Calculated properties

LiLu4Mn3Sn4 (Cm, #8)
functional: DFT-PBE
largest on-site spin moment: 3.410 Bohr magnetons

Mo3Co (P4/mmm, #123), on the lattice of Fe3Co
functional: DFT (r2SCAN)
total magnetic moment per atom: 0.50 μB/atom

FeCu (P4/mmm, #123)
functional: PET-OMat-S (machine-learned potential)
c11: 272.2 GPa
c12: 60.27 GPa
c13: 119.7 GPa
c33: 226.5 GPa
c44: 52.32 GPa

PtCdPb (F-43m)
functional: DFT-PBE
mean density of states in a window of roughly ±0.4 eV centred on EF: 0.414 states/eV per atom

IrCu2Al (R3m, #160), at 2.5 GPa
functional: PET-OMat-S (machine-learned potential)
atomic volume: 12.9 Å3/atom

YSc2InN4 (Pmm2, #25)
functional: SevenNet-0 (machine-learned potential)
atomic volume: 12.8 Å3/atom

Ni3CuSn2 (P-6m2, #187)
functional: DFT (r2SCAN)
mean density of states in a window of roughly ±0.2 eV centred on EF: 0.429 states/eV per atom

Pb2NiSe2Te (P3m1)
functional: DFT-PBEsol
formation enthalpy: -0.28 eV per atom

TaVSe5 (Pm, #6), at 3 GPa
functional: PET-OMAD-S+D3(BJ) (machine-learned potential)
atomic volume: 21.8 Å3/atom

In5P2AsSb2 (Cm, #8)
functional: HSEsol
calculated minimum direct band gap: 0.326 eV

PbIrPAs (P3m1, #156), +2% biaxial strain in the (0001) plane
functional: DFT (LDA)
mean density of states in a window of roughly ±0.2 eV centred on EF: 0.441 states/eV per atom
Fermi velocity averaged over the Fermi surface: 6.049 10⁵ m/s

In3GaSe3S (P3m1, #156), -1.6% biaxial strain in the (0001) plane
functional: PBE+D3(BJ)
atomic volume: 26.6 Å3/atom

MgZnSi2N4 (P2_1, #4), +0.75% biaxial strain in the (001) plane
functional: PET-OMAD-S (machine-learned potential)
atomic volume: 10.6 Å3/atom

Ti2GaAl (Pmmm, #47), -1% biaxial strain in the (001) plane
functional: DFT (LDA)
mean density of states in a window of roughly ±0.2 eV centred on EF: 0.843 states/eV per atom

HfZr3C3N (R3m, #160), +0.8% biaxial strain in the (0001) plane
functional: DFT (r2SCAN)
unit-cell parameter a: 3.327 Å
unit cell dimension c: 32.14 Å
D_calc: 8.118 g cm⁻³
mean nearest-neighbour distance: 2.316 Å
shortest center-to-vertex distance in the N coordination polyhedron: 2.361 Å
longest N–neighbour distance in the first coordination sphere: 2.365 Å

GaB5N5P (Cm)
functional: GFN1-xTB (tight binding)
remark: without LO-TO splitting
top zone-centre optical mode: 1327 1/cm

InGaP2 (Pmn2_1, #31)
functional: DFT-PBE
atomic volume: 24.0 Å3/atom

Ti2SiGe (P2/m, #10)
functional: DFT (r2SCAN)
remark: without LO-TO splitting
top zone-centre optical mode: 350 1/cm

V2AlGaO6 (R3, #146)
functional: DFT-PBEsol
mean density of states in a window of roughly ±0.2 eV centred on EF: 0.561 states/eV per atom
electron spin polarization in an energy window around EF: 99.94 %
largest on-site spin moment: 1.806 Bohr magnetons

K5CuSb2 (R-3m, #166)
functional: r2SCAN+D3(BJ)-ATM
conduction-band effective mass: 0.22 mₑ

TaWSi4 (Cmmm, #65), -1.5% uniaxial strain along [001]
functional: DFT (r2SCAN)
remark: without LO-TO splitting
top zone-centre optical mode: 405 1/cm

Li4TaCo3O8 (R-3m, #166)
functional: PBE+U
largest on-site spin moment: 2.807 Bohr magnetons

Zn3InScO6 (R3m, #160), on the lattice of Zn3InGaO6
functional: SCAN
calculated minimum direct band gap: 1.770 eV

Al2PAs (P-4m2)
functional: revPBE
remark: without LO-TO splitting
top zone-centre optical mode: 398 1/cm

In2PAs (P3m1, #156)
functional: DFT-PBE
K0: 53 GPa

NbWSi4 (Cmmm, #65)
functional: r2SCAN+rVV10
mean density of states in a window of roughly ±0.2 eV centred on EF: 0.246 states/eV per atom

Mo3ReSe8 (Pmm2)
functional: PBE+D3(BJ)
atomic volume: 19.6 Å3/atom

trigonal Te (P3121), +2% biaxial strain in the (0001) plane, other dimensions held
functional: DFT-PBE
lowest optical phonon frequency at Γ (imaginary shown as negative): 78.79 1/cm

In5S5Cl (P2_1/m, #11), +2.25% biaxial strain in the (001) plane
functional: HSE06@PBE
calculated E_gap: 1.80 eV

Al4P3Bi (Amm2)
functional: WC
remark: doubtful: it includes the strain energy of another functional's geometry
formation enthalpy: -0.33 eV per atom

Li5F3Cl2 (R-3m, #166), at 1.5 GPa
functional: PET-OMAD-S+D3(BJ) (machine-learned potential)
atomic volume: 10.5 Å3/atom

Sr2HgP2 (Ibam, #72)
functional: PET-OMat-S (machine-learned potential)
remark: without LO-TO splitting
top zone-centre optical mode: 255 1/cm